At the r²SCAN level, La2ZnSi in P2_1/m, no. 11 shows a smallest interatomic separation of 2.544 angstrom. At the HSE06 level, Li2Ba2ThS5 in C2/m, no. 12 shows a smallest interatomic separation of 2.318 angstrom. At the r²SCAN level, RuBiAs in P2_1/c, no. 14 shows a smallest interatomic separation of 2.386 angstrom. According to r²SCAN, a (11-20)-oriented surface of Zr2W2C3 in R-3m, no. 166 (slab thickness = 7.8 Å) (remark: doubtful: the cells may differ in a second way, such as a distortion that only some of them made, so their differences needn't come from the stated change) has a smallest interatomic separation of 2.010 angstrom. According to r²SCAN, Ag5Al6 in C2/m, no. 12 has a smallest interatomic separation of 2.734 angstrom. According to PBEsol, V2Pd5 in C2/c, no. 15 has a smallest interatomic separation of 2.595 angstrom. According to r²SCAN, Au7Ag5 in C2/m, no. 12 has a smallest interatomic separation of 2.889 angstrom. According to HSE06, AgCdInSe3 in Cm, no. 8 has a smallest interatomic separation of 2.551 angstrom. At the PBEsol level, Au5In2 in C2/c shows a smallest interatomic separation of 2.851 angstrom. At the PBEsol level, La3GaSi in P2_1/m, no. 11 shows a smallest interatomic separation of 2.552 angstrom. According to r²SCAN, Ba3Pt7Ga2 in C2/m has a smallest interatomic separation of 2.525 angstrom. At the HSE06 level, RbNaCdO2 in C2/c, no. 15 shows a smallest interatomic separation of 2.195 angstrom. According to HSE06, GaAl2Sb3 in Cc, no. 9 has a smallest interatomic separation of 2.660 angstrom. At the HSE06 level, Ca2MoO5 in C2, no. 5 shows a smallest interatomic separation of 1.749 angstrom. At the HSE06 level, SrBiF5 in C2/c, no. 15 shows a smallest interatomic separation of 2.340 angstrom. According to r²SCAN, Sc6AsS5 in C2/m, no. 12 has a smallest interatomic separation of 2.605 angstrom. At the r²SCAN level, Rh7In3 in C2/m shows a smallest interatomic separation of 2.662 angstrom. At the HSE06 level, SrCoTeO5 in C2/c, no. 15 shows a smallest interatomic separation of 1.895 angstrom. At the PBEsol level, In2SeS in P2/m shows a smallest interatomic separation of 2.531 angstrom. According to r²SCAN, RuSbAs in P2_1/c, no. 14 has a smallest interatomic separation of 2.487 angstrom. According to HSE06, NaCdSbS3 in C2/c, no. 15 has a smallest interatomic separation of 2.436 angstrom. According to r²SCAN, Sc5S2 in C2/c, no. 15 has a smallest interatomic separation of 2.574 angstrom. According to r²SCAN, MoNiB2 in P21/m has a smallest interatomic separation of 1.731 angstrom. According to r²SCAN, IrInO4 in P2/c, no. 13 has a smallest interatomic separation of 1.910 angstrom. At the HSE06 level, NaAlSe2 in C2/m, no. 12 shows a smallest interatomic separation of 2.378 angstrom. At the r²SCAN level, Nb2Mo3 in C2/m, no. 12 shows a smallest interatomic separation of 2.689 angstrom. At the HSE06 level, Ga4Al2AsSb5 in C2, no. 5 shows a smallest interatomic separation of 2.489 angstrom. At the PBEsol level, Cs2TiF4Cl2 in C2/m, no. 12 shows a smallest interatomic separation of 1.855 angstrom. According to r²SCAN, RbCl2F in Cm, no. 8 has a smallest interatomic separation of 2.063 angstrom. At the HSE06 level, K2HOCl in P2_1/m, no. 11 shows a smallest interatomic separation of 0.960 angstrom. At the r²SCAN level, FePd2Ni6 in C2/m, no. 12 shows a smallest interatomic separation of 2.434 angstrom. At the r²SCAN level, Ba3Zn4Ge2 in C2/m, no. 12 shows a smallest interatomic separation of 2.540 angstrom.